Relaxed structures from a DFT study of AlCl3 adsorbed on Al-terminated γ-TiAl(110) precovered with 3.7 CH3CH(CH3)O per nm²

They can include metastable forms and reference structures, such as a clean host or a free molecule. Learned potentials proposed many of the starting structures, and made any amorphous part.

A slab (Al49C15Cl3H35O5Ti36), relaxed in rev-vdW-DF2 with the first 48 atoms held:
143
Lattice="12.1905 0 0 -4.0635 11.2331 0 0 0 30" pbc="T T F"
Al 0 1.404 6
Al 4.064 1.404 6
Al 8.127 1.404 6
Al 0 4.212 6
Al 4.064 4.212 6
Al 8.127 4.212 6
Al 0 7.021 6
Al 4.064 7.021 6
Al 8.127 7.021 6
Al 0 9.829 6
Al 4.064 9.829 6
Al 8.127 9.829 6
Ti 2.032 0 7.404
Ti 6.095 0 7.404
Ti 10.159 0 7.404
Ti 2.032 2.808 7.404
Ti 6.095 2.808 7.404
Ti 10.159 2.808 7.404
Ti -2.032 5.617 7.404
Ti 2.032 5.617 7.404
Ti 6.095 5.617 7.404
Ti -2.032 8.425 7.404
Ti 2.032 8.425 7.404
Ti 6.095 8.425 7.404
Al 0 1.404 8.808
Al 4.064 1.404 8.808
Al 8.127 1.404 8.808
Al 0 4.212 8.808
Al 4.064 4.212 8.808
Al 8.127 4.212 8.808
Al 0 7.021 8.808
Al 4.064 7.021 8.808
Al 8.127 7.021 8.808
Al 0 9.829 8.808
Al 4.064 9.829 8.808
Al 8.127 9.829 8.808
Ti 2.032 0 10.212
Ti 6.095 0 10.212
Ti 10.159 0 10.212
Ti 2.032 2.808 10.212
Ti 6.095 2.808 10.212
Ti 10.159 2.808 10.212
Ti -2.032 5.617 10.212
Ti 2.032 5.617 10.212
Ti 6.095 5.617 10.212
Ti -2.032 8.425 10.212
Ti 2.032 8.425 10.212
Ti 6.095 8.425 10.212
Al 0.004 1.41 11.609
Al 4.035 1.36 11.591
Al 8.142 1.424 11.645
Al 0.006 4.228 11.642
Al 4.036 4.218 11.57
Al 0 7.011 11.632
Al 4.092 7.047 11.593
Al 8.107 6.994 11.646
Al -0.005 9.797 11.632
Al 4.105 9.869 11.631
Al 8.124 4.198 11.673
Al 8.118 9.819 11.653
Ti 5.95 2.783 12.876
Ti 2.13 8.45 12.916
Ti 2.036 2.795 12.954
Ti 6.02 5.617 12.982
Ti 2.085 5.654 13.015
Ti -2.084 8.325 13.026
Ti -2.005 11.178 13.017
Ti 1.991 11.23 13.032
Ti 10.194 0.064 13.089
Ti 10.22 2.854 13.136
Ti 6.12 8.463 13.146
Ti 10.149 5.567 13.185
Al 0.153 1.4 14.288
Al 4.023 9.88 14.347
Al 4.079 1.376 14.418
Al 8.056 1.384 14.394
Al 0.331 4.237 14.413
Al 0.18 7.058 14.407
Al 4.055 7.083 14.394
Al -0.039 9.81 14.435
Al 7.604 4.156 14.497
Al 8.068 6.945 14.477
Al 8.302 9.886 14.507
Al 4.046 4.2 14.599
O -1.512 4.266 14.858
O 7.785 2.711 15.736
O 0.327 8.442 15.735
O 3.748 2.705 15.783
Al 6.273 8.701 15.865
H 2.357 8.49 16.18
C 10.264 4.336 16.277
H 9.168 4.427 16.253
O 7.68 9.845 16.285
Cl 4.209 5.846 16.42
H -1.612 6.481 16.425
H 2.066 1.757 16.489
H 10.274 2.175 16.48
H 6.007 2.121 16.609
C 1.404 8.527 16.742
H 1.725 4.256 16.772
H 1.412 10.683 16.761
C 2.858 2.403 16.919
Cl 7.57 6.934 16.869
H -1.929 10.479 16.922
C 7.006 2.432 16.959
H -0.426 2.987 17.03
C 10.667 3.065 16.987
C -1.376 5.557 16.974
H 7.815 0.408 17.089
H -0.291 5.476 17.108
H 6.393 4.503 17.247
H 1.466 6.408 17.164
H -2.218 8.737 17.157
H 4.129 0.761 17.545
H 0.258 0.92 17.517
C 2.212 3.628 17.534
Cl 4.893 9.119 17.532
C 1.305 9.845 17.468
C -2.433 9.736 17.562
C 8.265 9.999 17.614
C 7.657 1.294 17.722
C 1.346 7.359 17.698
C 6.885 3.689 17.795
C 3.628 1.633 17.975
H 10.298 3.088 18.024
H -1.835 5.631 17.974
H 0.34 9.922 17.99
C 11.982 0.145 18.144
H 10.894 0.293 18.142
H 8.628 1.595 18.14
H 7.872 4.039 18.135
H 2.942 4.246 18.074
H 2.115 9.921 18.206
H 1.448 3.292 18.253
H 0.402 7.355 18.264
H 7.784 9.238 18.251
H 2.186 7.44 18.405
H 4.381 2.278 18.451
H 7.005 0.994 18.557
H -2.008 9.803 18.576
H 6.282 3.48 18.693
H 2.936 1.279 18.755
H 0.162 0.261 19.175

A slab (Al49C15Cl3H35O5Ti36), relaxed in rev-vdW-DF2 with the first 48 atoms held:
143
Lattice="12.1905 0 0 -4.0635 11.2331 0 0 0 30" pbc="T T F"
Al 0 1.404 6
Al 4.064 1.404 6
Al 8.127 1.404 6
Al 0 4.212 6
Al 4.064 4.212 6
Al 8.127 4.212 6
Al 0 7.021 6
Al 4.064 7.021 6
Al 8.127 7.021 6
Al 0 9.829 6
Al 4.064 9.829 6
Al 8.127 9.829 6
Ti 2.032 0 7.404
Ti 6.095 0 7.404
Ti 10.159 0 7.404
Ti 2.032 2.808 7.404
Ti 6.095 2.808 7.404
Ti 10.159 2.808 7.404
Ti -2.032 5.617 7.404
Ti 2.032 5.617 7.404
Ti 6.095 5.617 7.404
Ti -2.032 8.425 7.404
Ti 2.032 8.425 7.404
Ti 6.095 8.425 7.404
Al 0 1.404 8.808
Al 4.064 1.404 8.808
Al 8.127 1.404 8.808
Al 0 4.212 8.808
Al 4.064 4.212 8.808
Al 8.127 4.212 8.808
Al 0 7.021 8.808
Al 4.064 7.021 8.808
Al 8.127 7.021 8.808
Al 0 9.829 8.808
Al 4.064 9.829 8.808
Al 8.127 9.829 8.808
Ti 2.032 0 10.212
Ti 6.095 0 10.212
Ti 10.159 0 10.212
Ti 2.032 2.808 10.212
Ti 6.095 2.808 10.212
Ti 10.159 2.808 10.212
Ti -2.032 5.617 10.212
Ti 2.032 5.617 10.212
Ti 6.095 5.617 10.212
Ti -2.032 8.425 10.212
Ti 2.032 8.425 10.212
Ti 6.095 8.425 10.212
Al -0.001 1.396 11.587
Al 4.045 1.398 11.645
Al 8.141 1.415 11.608
Al 4.039 4.203 11.623
Al 8.139 4.219 11.621
Al -0.001 4.253 11.619
Al 0.007 7.05 11.648
Al 4.076 7.006 11.639
Al 8.11 6.999 11.632
Al 4.09 9.831 11.627
Al 8.105 9.822 11.624
Al 0.006 9.825 11.657
Ti 6.098 2.818 12.904
Ti 6.152 0.002 13.046
Ti 10.165 0 13.003
Ti 1.927 2.827 12.977
Ti 10.222 2.83 12.957
Ti 6.087 5.598 13.041
Ti -2.13 8.417 12.995
Ti 2.145 8.429 12.994
Ti -2.078 11.229 13.046
Ti -2.005 5.638 13.092
Ti 2.009 5.632 13.074
Ti 6.107 8.405 13.118
Al -0.015 1.412 14.295
Al 4.111 1.378 14.398
Al 8.171 1.404 14.39
Al 4.014 4.204 14.403
Al 8.169 4.202 14.443
Al -0.005 7.053 14.447
Al -0.038 9.894 14.401
Al 4.031 6.98 14.494
Al 8.156 6.968 14.474
Al 4.066 9.864 14.461
Al 8.2 9.881 14.511
Al -0.046 4.207 14.736
O 3.887 2.774 15.663
O 8.001 2.767 15.697
O 0.228 8.527 15.664
Al 6.178 8.504 15.876
H 2.236 8.518 16.191
O 7.566 9.72 16.258
H 1.971 2.458 16.413
O -0.093 3.82 16.451
H 6.401 1.821 16.604
H 5.962 4.316 16.602
C 1.267 8.575 16.717
C 2.968 2.697 16.822
H 2.541 4.811 16.828
H -1.654 6.009 16.829
Cl 4.52 6.874 16.801
Cl 7.724 6.928 16.843
H -2.043 10.31 16.819
H 1.344 10.739 16.816
C 7.185 2.539 16.911
Cl 4.633 9.98 16.888
H 1.172 6.454 16.989
H 3.462 0.63 17.194
H 9.616 4.535 17.182
H 0.237 0.875 17.282
H -2.357 8.616 17.271
C 6.559 3.828 17.383
C 2.911 4.037 17.515
C -2.55 9.66 17.549
C 1.187 9.875 17.483
H 8.684 1.13 17.615
C -1.77 5.188 17.554
C 1.096 7.367 17.598
C 8.155 9.971 17.569
C 3.434 1.584 17.734
C -0.484 4.389 17.692
H 7.332 4.53 17.718
H 10.85 0.366 17.934
H 3.895 4.34 17.892
C 11.928 0.168 17.965
C 8.056 1.94 18
H 0.313 5.071 18.034
H 0.218 9.973 17.991
H 4.436 1.787 18.14
H 0.116 7.384 18.099
H 5.906 3.619 18.244
H 1.986 9.894 18.239
H 7.649 9.284 18.27
H 8.698 2.713 18.443
H 2.216 3.98 18.364
H 1.893 7.33 18.355
H 10.818 2.571 18.472
H 10.107 5.62 18.518
H -2.118 9.85 18.545
H 2.732 1.472 18.575
H 7.418 1.525 18.797
C -0.611 3.307 18.755
H 0.343 2.778 18.889
H 0.102 0.363 18.985
H -0.894 3.755 19.721

A slab (Al49C15Cl3H35O5Ti36), relaxed in rev-vdW-DF2 with the first 48 atoms held:
143
Lattice="12.1905 0 0 -4.0635 11.2331 0 0 0 30" pbc="T T F"
Al 0 1.404 6
Al 4.064 1.404 6
Al 8.127 1.404 6
Al 0 4.212 6
Al 4.064 4.212 6
Al 8.127 4.212 6
Al 0 7.021 6
Al 4.064 7.021 6
Al 8.127 7.021 6
Al 0 9.829 6
Al 4.064 9.829 6
Al 8.127 9.829 6
Ti 2.032 0 7.404
Ti 6.095 0 7.404
Ti 10.159 0 7.404
Ti 2.032 2.808 7.404
Ti 6.095 2.808 7.404
Ti 10.159 2.808 7.404
Ti -2.032 5.617 7.404
Ti 2.032 5.617 7.404
Ti 6.095 5.617 7.404
Ti -2.032 8.425 7.404
Ti 2.032 8.425 7.404
Ti 6.095 8.425 7.404
Al 0 1.404 8.808
Al 4.064 1.404 8.808
Al 8.127 1.404 8.808
Al 0 4.212 8.808
Al 4.064 4.212 8.808
Al 8.127 4.212 8.808
Al 0 7.021 8.808
Al 4.064 7.021 8.808
Al 8.127 7.021 8.808
Al 0 9.829 8.808
Al 4.064 9.829 8.808
Al 8.127 9.829 8.808
Ti 2.032 0 10.212
Ti 6.095 0 10.212
Ti 10.159 0 10.212
Ti 2.032 2.808 10.212
Ti 6.095 2.808 10.212
Ti 10.159 2.808 10.212
Ti -2.032 5.617 10.212
Ti 2.032 5.617 10.212
Ti 6.095 5.617 10.212
Ti -2.032 8.425 10.212
Ti 2.032 8.425 10.212
Ti 6.095 8.425 10.212
Al 0.012 1.413 11.601
Al 4.054 1.396 11.627
Al 8.125 1.396 11.625
Al -0.002 4.235 11.613
Al 4.059 4.213 11.601
Al 8.114 4.208 11.606
Al -0.01 7.014 11.638
Al 4.087 7.035 11.616
Al 8.108 7.019 11.624
Al -0.003 9.819 11.642
Al 4.078 9.829 11.637
Al 8.13 9.83 11.636
Ti 6.053 2.814 12.923
Ti 2.007 2.836 12.989
Ti 10.19 2.811 12.951
Ti 2.07 5.623 12.984
Ti 6.104 5.619 13.022
Ti 10.068 5.617 13.01
Ti -2.058 8.401 13.011
Ti 2.049 8.411 12.99
Ti -2.013 11.231 13.036
Ti 2.023 11.214 13.049
Ti 6.112 11.226 13.042
Ti 6.153 8.454 13.134
Al 0.026 1.451 14.285
Al 4.03 9.842 14.35
Al 4.121 1.381 14.422
Al 8.139 1.363 14.394
Al 0.04 4.187 14.403
Al 8.088 4.185 14.416
Al 4.046 7.078 14.382
Al 8.148 7.002 14.488
Al -0.062 9.823 14.464
Al 8.314 9.922 14.489
Al 4.069 4.2 14.59
Al -0.048 6.973 14.677
O 8.014 2.738 15.686
O 3.838 2.709 15.777
O -0.333 5.434 15.807
O 0.304 8.465 15.798
Al 6.287 8.748 15.842
H 2.349 8.586 16.109
H 9.824 5.329 16.183
O 7.64 9.96 16.24
Cl 4.266 5.857 16.385
H 6.202 2.201 16.53
H 10.67 3.035 16.48
H 2.273 1.667 16.607
H 1.703 4.143 16.724
C 1.445 8.604 16.744
H 1.42 10.76 16.691
C -1.436 5.194 16.768
C 7.189 2.536 16.892
Cl 7.601 7.066 16.877
H -2.016 10.749 16.909
C 3.011 2.411 16.962
H 6.53 4.598 17.017
H 7.973 0.52 17.171
H 0.087 1.171 17.242
C -1.36 3.772 17.283
H 1.428 6.491 17.276
H -2.273 9.029 17.284
C 1.332 9.944 17.427
C 2.268 3.614 17.503
H -1.321 7.22 17.544
Cl 4.868 9.182 17.473
C 7.039 3.846 17.631
C -2.525 10.052 17.594
C 8.164 10.265 17.565
H 4.484 0.977 17.678
C 7.824 1.45 17.739
C 1.53 7.476 17.748
H -0.39 3.588 17.761
C 11.816 0.446 17.933
H 10.725 0.555 17.873
H 8.017 4.245 17.933
C -1.417 6.19 17.908
H 10.049 3.618 18.04
H 2.948 4.325 17.988
H 0.368 10.022 17.952
C 3.881 1.809 18.051
H 8.8 1.775 18.127
H 2.524 7.524 18.216
H 2.145 10.06 18.158
H 1.56 3.253 18.266
H 7.682 9.553 18.256
H 4.551 2.575 18.468
H 6.442 3.699 18.545
H 9.824 6.114 18.457
H 0.771 7.586 18.534
H 7.174 1.217 18.597
H -0.595 5.976 18.604
H -2.14 10.217 18.613
H 3.244 1.432 18.866
H -0.05 0.689 18.957

A slab (Al49C15Cl3H35O5Ti36), relaxed in rev-vdW-DF2 with the first 48 atoms held:
143
Lattice="12.1905 0 0 -4.0635 11.2331 0 0 0 30" pbc="T T F"
Al 0 1.404 6
Al 4.064 1.404 6
Al 8.127 1.404 6
Al 0 4.212 6
Al 4.064 4.212 6
Al 8.127 4.212 6
Al 0 7.021 6
Al 4.064 7.021 6
Al 8.127 7.021 6
Al 0 9.829 6
Al 4.064 9.829 6
Al 8.127 9.829 6
Ti 2.032 0 7.404
Ti 6.095 0 7.404
Ti 10.159 0 7.404
Ti 2.032 2.808 7.404
Ti 6.095 2.808 7.404
Ti 10.159 2.808 7.404
Ti -2.032 5.617 7.404
Ti 2.032 5.617 7.404
Ti 6.095 5.617 7.404
Ti -2.032 8.425 7.404
Ti 2.032 8.425 7.404
Ti 6.095 8.425 7.404
Al 0 1.404 8.808
Al 4.064 1.404 8.808
Al 8.127 1.404 8.808
Al 0 4.212 8.808
Al 4.064 4.212 8.808
Al 8.127 4.212 8.808
Al 0 7.021 8.808
Al 4.064 7.021 8.808
Al 8.127 7.021 8.808
Al 0 9.829 8.808
Al 4.064 9.829 8.808
Al 8.127 9.829 8.808
Ti 2.032 0 10.212
Ti 6.095 0 10.212
Ti 10.159 0 10.212
Ti 2.032 2.808 10.212
Ti 6.095 2.808 10.212
Ti 10.159 2.808 10.212
Ti -2.032 5.617 10.212
Ti 2.032 5.617 10.212
Ti 6.095 5.617 10.212
Ti -2.032 8.425 10.212
Ti 2.032 8.425 10.212
Ti 6.095 8.425 10.212
Al -0.011 1.409 11.631
Al 4.066 1.41 11.629
Al 8.127 1.416 11.616
Al 0.002 4.198 11.619
Al 4.066 4.196 11.618
Al 8.131 4.207 11.608
Al 0.003 7.035 11.62
Al 4.066 7.026 11.609
Al 8.131 7.035 11.618
Al 0.003 9.822 11.63
Al 4.062 9.815 11.619
Al 8.118 9.823 11.63
Ti 2.016 0 12.927
Ti -2.018 5.616 12.915
Ti 2.047 5.618 12.913
Ti 6.109 5.614 12.909
Ti 10.157 2.808 13.045
Ti 6.101 8.423 13.047
Ti 2.067 11.232 12.985
Ti 6.035 11.229 12.97
Ti 2.033 2.803 13.065
Ti 6.089 2.805 13.051
Ti -2.03 8.427 13.069
Ti 2.025 8.424 13.054
Al 0.028 1.407 14.433
Al 4.074 1.417 14.421
Al 8.125 1.399 14.355
Al -0.026 4.191 14.418
Al 4.058 4.209 14.426
Al 8.101 4.187 14.411
Al -0.011 7.026 14.432
Al 4.041 7.048 14.409
Al 8.113 7.028 14.428
Al 0.006 9.817 14.423
Al 4.057 9.831 14.361
Al 8.161 9.817 14.428
O 3.924 0.006 15.717
O 0.134 5.597 15.718
O 4.2 5.648 15.703
O 8.254 5.592 15.709
O 7.914 11.222 15.729
H 5.932 11.135 16.342
H 10.157 5.422 16.515
H 2.046 5.456 16.51
H 6.097 5.776 16.531
H -2.012 10.951 16.571
H 2.667 2.105 16.833
C 6.933 11.186 16.817
C 1.014 5.548 16.889
C 9.123 5.524 16.888
C 5.057 5.705 16.892
C -0.99 11.218 16.899
H 10.926 2.107 16.993
H 7.06 9.035 17.019
H 0.758 3.411 17.116
H 8.831 3.382 17.096
H 5.203 3.551 17.094
H 1.209 7.698 17.073
H 9.293 7.679 17.068
H 4.812 7.857 17.09
H -0.578 9.138 17.377
C 3.057 1.357 17.542
C 11.1 1.226 17.63
C 7.159 9.936 17.645
C 0.663 4.327 17.718
C 8.746 4.298 17.702
C 4.876 4.422 17.684
C 0.868 6.837 17.671
C 8.994 6.812 17.68
C 4.705 6.943 17.697
H 4.069 1.661 17.845
C -0.474 10.134 17.828
Cl 7.101 0.908 17.951
H 3.82 4.286 17.966
H -0.183 6.991 17.962
H 7.957 6.961 18.02
H 0.622 10.276 17.975
H -0.097 1.315 18.098
H -0.369 4.388 18.099
H 7.712 4.373 18.072
H 3.671 6.893 18.066
H 8.163 9.941 18.1
H 10.337 1.228 18.424
H 2.414 1.356 18.436
H 6.408 9.874 18.449
H 1.346 4.242 18.578
H 9.417 4.193 18.569
H 5.475 4.451 18.608
H 1.472 6.801 18.59
H 9.645 6.777 18.568
H 5.376 7.034 18.566
H -0.987 10.145 18.801
Al 2.101 11.113 19.508
Cl 2.779 9.205 20.024
Cl 4.88 0.888 20.812

A slab (Al49C15Cl3H35O5Ti36), relaxed in rev-vdW-DF2 with the first 48 atoms held:
143
Lattice="12.1905 0 0 -4.0635 11.2331 0 0 0 30" pbc="T T F"
Al 0 1.404 6
Al 4.064 1.404 6
Al 8.127 1.404 6
Al 0 4.212 6
Al 4.064 4.212 6
Al 8.127 4.212 6
Al 0 7.021 6
Al 4.064 7.021 6
Al 8.127 7.021 6
Al 0 9.829 6
Al 4.064 9.829 6
Al 8.127 9.829 6
Ti 2.032 0 7.404
Ti 6.095 0 7.404
Ti 10.159 0 7.404
Ti 2.032 2.808 7.404
Ti 6.095 2.808 7.404
Ti 10.159 2.808 7.404
Ti -2.032 5.617 7.404
Ti 2.032 5.617 7.404
Ti 6.095 5.617 7.404
Ti -2.032 8.425 7.404
Ti 2.032 8.425 7.404
Ti 6.095 8.425 7.404
Al 0 1.404 8.808
Al 4.064 1.404 8.808
Al 8.127 1.404 8.808
Al 0 4.212 8.808
Al 4.064 4.212 8.808
Al 8.127 4.212 8.808
Al 0 7.021 8.808
Al 4.064 7.021 8.808
Al 8.127 7.021 8.808
Al 0 9.829 8.808
Al 4.064 9.829 8.808
Al 8.127 9.829 8.808
Ti 2.032 0 10.212
Ti 6.095 0 10.212
Ti 10.159 0 10.212
Ti 2.032 2.808 10.212
Ti 6.095 2.808 10.212
Ti 10.159 2.808 10.212
Ti -2.032 5.617 10.212
Ti 2.032 5.617 10.212
Ti 6.095 5.617 10.212
Ti -2.032 8.425 10.212
Ti 2.032 8.425 10.212
Ti 6.095 8.425 10.212
Al 0 1.413 11.619
Al 4.054 1.41 11.63
Al 8.132 1.413 11.625
Al 0.003 4.205 11.607
Al 4.065 4.199 11.619
Al 8.128 4.197 11.617
Al 0.001 7.034 11.616
Al 4.064 7.034 11.619
Al 8.13 7.027 11.608
Al -0.009 9.824 11.629
Al 4.069 9.82 11.627
Al 8.127 9.818 11.62
Ti 6.088 0.001 12.923
Ti -2.022 5.618 12.91
Ti 2.04 5.611 12.914
Ti 6.107 5.619 12.914
Ti 2.036 2.809 13.048
Ti 10.153 2.811 13.043
Ti 6.091 8.417 13.046
Ti -2.079 11.231 12.971
Ti 6.125 11.231 12.984
Ti 6.09 2.812 13.066
Ti -2.019 8.425 13.051
Ti 2.016 8.419 13.058
Al -0.004 1.398 14.352
Al 4.11 1.413 14.435
Al 8.108 1.432 14.409
Al -0.03 4.182 14.408
Al 4.045 4.205 14.433
Al 8.117 4.213 14.428
Al -0.015 7.021 14.437
Al 4.039 7.029 14.419
Al 8.108 7.048 14.413
Al 0.053 9.82 14.438
Al 4.03 9.791 14.404
Al 8.121 9.831 14.356
O 3.889 0.002 15.729
O 0.099 5.576 15.715
O 4.169 5.632 15.726
O 8.235 5.645 15.715
O 4.049 11.216 15.667
H -2.165 11.123 16.308
H 1.98 5.37 16.562
H 6.068 5.671 16.558
H 10.113 5.717 16.591
C -1.176 11.214 16.801
H 2.747 2.136 16.891
C 0.94 5.488 16.912
C 5.024 5.67 16.916
C 9.061 5.683 16.923
H 6.317 10.846 17.029
H 0.588 3.351 17.107
H 9.118 3.528 17.134
H 1.158 7.64 17.119
H 5.003 7.834 17.075
H 8.899 7.842 17.101
H -1.028 9.075 17.073
C 4.183 11.172 17.11
H 9.92 1.319 17.213
H 7.245 1.873 17.232
H 5.005 3.516 17.159
H 3.957 10.135 17.418
C 9.668 0.292 17.52
H 6.175 0.486 17.572
C 2.946 1.287 17.564
C 7.195 0.875 17.698
C 0.526 4.267 17.717
C 4.771 4.422 17.743
C 8.818 4.412 17.72
C 0.811 6.774 17.706
C 8.733 6.94 17.712
C 4.745 6.952 17.684
C -0.935 9.995 17.67
H 3.929 1.429 18.037
H 7.754 4.317 17.986
H -0.236 6.946 18.003
H 7.684 6.934 18.047
H 3.683 7.018 17.966
H -0.506 4.37 18.085
H 3.72 4.366 18.067
H 0.069 10.02 18.123
H 2.181 1.296 18.358
H -1.681 9.953 18.48
H 9.788 0.208 18.612
H 1.192 4.141 18.585
H 5.406 4.422 18.644
H 1.418 6.717 18.623
H 5.348 6.987 18.604
H 9.38 7.009 18.601
H 9.406 4.42 18.651
H 7.431 1.079 18.772
Cl 2.413 9.395 19.95
Al 6.694 0.154 20.549
Cl 5.01 1.369 20.783
Cl 8.505 0.758 21.406

A slab (Al49C15Cl3H35O5Ti36), relaxed in rev-vdW-DF2 with the first 48 atoms held:
143
Lattice="12.1905 0 0 -4.0635 11.2331 0 0 0 30" pbc="T T F"
Al 0 1.404 6
Al 4.064 1.404 6
Al 8.127 1.404 6
Al 0 4.212 6
Al 4.064 4.212 6
Al 8.127 4.212 6
Al 0 7.021 6
Al 4.064 7.021 6
Al 8.127 7.021 6
Al 0 9.829 6
Al 4.064 9.829 6
Al 8.127 9.829 6
Ti 2.032 0 7.404
Ti 6.095 0 7.404
Ti 10.159 0 7.404
Ti 2.032 2.808 7.404
Ti 6.095 2.808 7.404
Ti 10.159 2.808 7.404
Ti -2.032 5.617 7.404
Ti 2.032 5.617 7.404
Ti 6.095 5.617 7.404
Ti -2.032 8.425 7.404
Ti 2.032 8.425 7.404
Ti 6.095 8.425 7.404
Al 0 1.404 8.808
Al 4.064 1.404 8.808
Al 8.127 1.404 8.808
Al 0 4.212 8.808
Al 4.064 4.212 8.808
Al 8.127 4.212 8.808
Al 0 7.021 8.808
Al 4.064 7.021 8.808
Al 8.127 7.021 8.808
Al 0 9.829 8.808
Al 4.064 9.829 8.808
Al 8.127 9.829 8.808
Ti 2.032 0 10.212
Ti 6.095 0 10.212
Ti 10.159 0 10.212
Ti 2.032 2.808 10.212
Ti 6.095 2.808 10.212
Ti 10.159 2.808 10.212
Ti -2.032 5.617 10.212
Ti 2.032 5.617 10.212
Ti 6.095 5.617 10.212
Ti -2.032 8.425 10.212
Ti 2.032 8.425 10.212
Ti 6.095 8.425 10.212
Al 0.001 1.405 11.597
Al 4.05 1.382 11.636
Al 8.133 1.397 11.619
Al 0.001 4.244 11.608
Al 4.053 4.205 11.602
Al 8.124 4.217 11.596
Al 0.004 7.037 11.646
Al 4.081 7.033 11.633
Al 8.107 7.02 11.626
Al 4.084 9.829 11.642
Al 8.113 9.823 11.638
Al 0.005 9.82 11.662
Ti 1.981 2.814 12.948
Ti 6.091 2.804 12.905
Ti 10.158 -0.001 13.027
Ti 10.19 2.821 12.951
Ti 6.08 5.617 13.027
Ti 10.109 5.642 12.994
Ti 2.079 5.652 13.002
Ti -2.082 8.416 13.033
Ti 2.105 8.431 13.036
Ti 6.124 8.429 13.14
Ti -2.065 11.201 13.059
Ti 2.079 11.21 13.084
Al -0.001 1.436 14.283
Al 4.093 1.367 14.393
Al 0.053 4.197 14.379
Al 4.064 4.212 14.371
Al 8.134 4.221 14.359
Al 8.096 1.425 14.461
Al 4.026 6.99 14.493
Al 8.171 6.974 14.485
Al -0.061 9.842 14.465
Al 4.081 9.864 14.479
Al 8.216 9.881 14.552
Al -0.023 7.001 14.735
O 3.76 2.792 15.62
O 8.08 2.885 15.705
O -0.213 5.428 15.831
O 0.258 8.534 15.848
Al 6.187 8.489 15.889
H 2.287 8.759 16.197
H 1.81 2.604 16.281
H 9.984 5.122 16.282
O 7.587 9.677 16.308
H 11.028 2.936 16.578
C 2.805 2.777 16.739
H 6.164 4.502 16.724
H 1.245 10.943 16.696
H 2.513 4.919 16.751
C -1.248 5.095 16.834
Cl 4.592 6.873 16.808
C 1.37 8.773 16.81
Cl 7.779 6.824 16.864
Cl 4.687 9.994 16.934
H 5.687 2.808 17.009
H 3.094 0.672 17.117
H 0.417 0.908 17.061
C 7.806 3.136 17.13
H -2.097 10.03 17.09
C 6.379 3.601 17.315
H 10.874 0.673 17.415
C -0.988 3.695 17.357
H 8.492 3.949 17.42
C 2.815 4.117 17.441
H 1.441 6.692 17.439
C 1.196 10.135 17.445
H -1.295 7.128 17.584
C 8.005 10.125 17.628
C 11.89 0.396 17.722
H 7.39 1.092 17.678
C 3.139 1.624 17.662
H 0.047 3.61 17.717
H 9.113 1.525 17.777
H 3.809 4.352 17.843
C 8.095 1.895 17.942
C 1.466 7.701 17.87
C -2.758 9.684 17.9
C -1.292 6.099 17.963
H -2.695 8.593 17.951
H 0.234 10.189 17.977
H 4.143 1.737 18.098
H 10.533 3.476 18.201
H 2.006 10.301 18.171
H 2.101 4.105 18.279
H 7.322 9.635 18.346
H 6.207 3.847 18.376
H 2.43 7.822 18.386
H 2.408 1.579 18.484
H 9.969 5.946 18.533
H -0.442 5.966 18.644
H 0.66 7.802 18.609
H -0.129 0.745 18.753
H -2.401 10.109 18.852
H 7.974 2.116 19.014
